Computed values

With ωB97X-D3(BJ), we obtain for gaseous CoCp(thf)⁺ (quartet, cation of: (cyclopentadienyl)(tetrahydrofuran)cobalt) a minimum center–ligand bond length r(Co–C) of 2.114 angstrom, a longest Co–C distance from the central atom to a ligand of 2.236 angstrom, a Co–O interatomic distance of 1.931 angstrom and a ∠Cp–Co–O of 148 °.
With ωB97X-D3(BJ), we obtain for gaseous CoCp(vtms)⁻ (doublet, anion of: (cyclopentadienyl)(vinyltrimethylsilane)cobalt) a minimum center–ligand bond length r(Co–C) of 1.953 angstrom, a longest Co–C distance from the central atom to a ligand of 2.139 angstrom and a Cp-Co-vtms angle of 175 degrees.